DFT (LDA) gives Hf$_{2}$AlN in Immm, #71 a density of states within about 0.2 eV of the Fermi level of 0.533 states/eV per atom and a mean Fermi velocity of 4.232 10⁵ m/s.